| compound | system | functional | remark | soft-mode frequency along a [cm-1] | soft-mode frequency along b [cm-1] | soft-mode frequency along c [cm-1] | soft-mode share of the ionic permittivity along a | soft-mode share of the ionic permittivity along b | soft-mode share of the ionic permittivity along c |
|---|---|---|---|---|---|---|---|---|---|
| perovskite SrTiO3 with 4 Sr replaced by La and 4 Ti by Ga in a supercell of 8 formula units | space group P1, single quasi-random configuration, relaxed stress-free cell, referred to pseudocubic axes a ≤ b ≤ c | r2SCAN+rVV10 | this method missed its lab check; the cell is polar, so this may be a frozen ferroelectric's response; omits the quantum motion that keeps real SrTiO3 non-polar | 129 | 143 | 129 | 0.25 | 0.19 | 0.20 |
| rocksalt BaO | stress-free, space group Fm-3m, pseudocubic axes a ≤ b ≤ c | DFT-PBEsol | the same calculation in r2SCAN+rVV10 missed its lab check; the soft mode is very sensitive to the pseudopotentials | 78 | 78 | 78 | 1 | 1 | 1 |
| perovskite CaTiO3 with 7 Ti replaced by Zr in a supercell of 8 formula units | single SQS, zero stress, space group P-1, pseudocubic axes a ≤ b ≤ c | r2SCAN+rVV10 | this method missed its lab check | 64 | 104 | 104 | 0.13 | 0.19 | 0.22 |
| perovskite BaTiO3 with 1 Ca for Ti and 1 O vacancy in 8 formula units | lowest arrangement found, stress-free, space group P1, pseudocubic axes a ≤ b ≤ c | DFT-PBEsol | the same calculation in r2SCAN+rVV10 missed its lab check; a lower form of the perovskite cell exists; functionals give different space groups; the cell is polar, so this may be a frozen ferroelectric's response | 43 | 119 | 143 | 0.43 | 0.11 | 0.12 |
| rutile TiO2 | (110) film strained 50% of the way to the lattice of WO2, space group Imma, the ideal rutile cell's axes a ≤ b | DFT-PBEsol | the same calculation in r2SCAN+rVV10 missed its lab check; r2SCAN+rVV10 missed a lab check of how strain shifts anatase's soft mode; undoped rutile TiO2 comes out much too soft | 122 | 122 | 112 | 0.15 | 0.15 | 0.23 |
| perovskite polymorph of SrTiO3 | coherently strained (001) film, biaxial ε_∥ = -2%, I4cm symmetry, referred to pseudocubic axes with b ≥ a | DFT-PBEsol | the same calculation in r2SCAN+rVV10 missed its lab check; the cell is polar, so this may be a frozen ferroelectric's response; r2SCAN+rVV10 missed a lab check of how strain shifts anatase's soft mode; omits the quantum motion that keeps real SrTiO3 non-polar | 89 | 89 | 141 | 0.12 | 0.12 | 0.34 |
| Hf-substituted rutile TiO2 (1 Hf_Ti per 8-f.u. cell) | -2% biaxially strained (110) layer, C2/m symmetry, axes in the ideal rutile setting, a ≤ b | DFT-PBEsol | the same calculation in r2SCAN+rVV10 missed its lab check; for one orientation of the dopants; r2SCAN+rVV10 missed a lab check of how strain shifts anatase's soft mode; undoped rutile TiO2 comes out much too soft | 69 | 69 | 189 | 0.11 | 0.11 | 0.69 |
| anatase TiO2 supercell of 8 formula units with 1 Ti replaced by Sc and 1 H added interstitially | lowest in energy of the configurations sampled, Cm structure relaxed to zero stress, undistorted anatase axes a ≤ b | DFT (LDA) | the same calculation in r2SCAN+rVV10 missed its lab check | 177 | 144 | 358 | 0.14 | 0.13 | 0.31 |
| Ga-doped anatase TiO2 (3 Ga substituting for Ti and 1 interstitial Ga per 12 formula units) | relaxed to zero stress, lowest-energy configuration sampled, SG P1, axes as in ideal anatase, a ≤ b | DFT (LDA) | the same calculation in r2SCAN+rVV10 missed its lab check | 252 | 254 | 309 | 0.19 | 0.27 | 0.19 |
| perovskite SrTiO3 with 2 Sc for Ti and 1 O vacancy in 8 formula units | lowest arrangement found, stress-free, space group P1, pseudocubic axes a ≤ b ≤ c | r2SCAN+rVV10 | this method missed its lab check; the cell is polar, so this may be a frozen ferroelectric's response; omits the quantum motion that keeps real SrTiO3 non-polar | 77 | 34 | 74 | 0.41 | 0.20 | 0.29 |
| perovskite SrTiO3 with 1 Sn for Ti in 8 formula units | stress-free, space group R3, pseudocubic axes a ≤ b ≤ c | DFT-PBEsol | the same calculation in r2SCAN+rVV10 missed its lab check; the cell is polar, so this may be a frozen ferroelectric's response; omits the quantum motion that keeps real SrTiO3 non-polar | 127 | 127 | 127 | 0.18 | 0.18 | 0.18 |
| rutile TiO2–ZrO2 with (001) superlattice ordering | 2 + 2 cation planes per period, relaxed to zero stress, I-4, axes of the ideal rutile cell chosen so that a ≤ b | DFT (LDA) | the same calculation in r2SCAN+rVV10 missed its lab check; undoped rutile TiO2 comes out much too soft | 143 | 143 | 238 | 0.91 | 0.91 | 0.21 |